At the DFT-PBEsol level, fcc La(001) surface (slab thickness = 15.4 Å) shows a surface formation energy of 0.8 J m-2.
According to DFT-r2SCAN, the (111) surface of CaF2 (Fm-3m) (9.4 Å film) has a surface formation energy of 0.5 J m-2. Experimentally, it has a surface energy of 0.45 J/m² (single crystal, (111) face, low temperature, cleavage).
According to rigid-ion Morse (force field), a (100) slab of MgZn2O3 (magnesium zinc oxide) (C2) (slab thickness = 4.8 Å) has a surface formation energy of 1.3 J m-2.
According to DFT-r2SCAN, the (001) surface of η-AuSn4 (Ccce) (6.5 Å film) has a surface formation energy of 0.4 J m-2.